formula  functional  density of states at the Fermi level [states/eV per atom]  mean Fermi velocity [10⁵ m/s]  spin polarisation near the Fermi level [%]  largest spin moment on one atom [μB]
layered lithium nickel oxide  PBE  0.539  1.865  100  0.801